Calculated properties

Within DFT (PBE), rhombohedral LiNaNb2Se6 (R3, No. 146) is found to have a formation energy per atom of -0.73 eV/atom.
rhombohedral AgHO6P2 (R32, No. 155) was studied in DFT (PBEsol), where its formation energy per atom equals -0.86 eV/atom.
Within DFT (LDA), rhombohedral MnO6Ti2Zr (R3, No. 146) (remark: doubtful: it includes the strain energy of another functional's geometry) is found to have a formation energy per atom of -3.10 eV/atom.
Within DFT (LDA), rhombohedral AsGaPSb (R3m, No. 160) (remark: doubtful: it relaxed to a cell whose proportions differ from the given one's by over 8%) is found to have a formation energy per atom of 0.07 eV/atom.
Within PBE+D3(BJ), PbSi2N4 (Cc) (remark: doubtful: it includes the strain energy of another functional's geometry) is found to have a formation energy per atom of -0.23 eV/atom.
Within TPSS, trigonal Cd6SSeTe4 (P3, No. 143) (remark: doubtful: it includes the strain energy of another functional's geometry) is found to have a formation energy per atom of -0.45 eV/atom.
HfZrO4 (R-3m) was studied in DFT (r2SCAN), where its formation energy per atom equals -3.71 eV/atom.
L10 MnPt was studied in DFT (LDA) (remark: doubtful: the run may have ended in a false, metastable or unconverged electronic or spin state), where its formation energy per atom equals -0.22 eV/atom.